| compound | symmetry | functional | ΔE (vs. P41212 phase) [meV atom⁻¹] |
|---|---|---|---|
| SiO2 | P6222 | r²SCAN+D4 | -2.54 |